[r2SCAN meta-GGA] Ga3Al4N7 in R-3m, No. 166: lattice constant a = 2.911 Å, length of lattice vector c = 49.95 Å
[PET-MAD-S 1.6 (machine-learned potential)] RbGaPH in P3m1, No. 156, (11-20) face, 5.9 Å slab: surface energy = 0.45 J m⁻²
[r2SCAN+D3(BJ)-ATM] Rb2OsF6 in Fm-3m, No. 225: highest spin magnetic moment among all atomic sites = 1.181 μ_B
[MS1] MgZn2S3 in Cmc2_1, No. 36, neutral zinc vacancy, cell size N_atoms = 48: M_tot per cell = 2 μ_B, highest spin magnetic moment among all atomic sites = 0.260 μ_B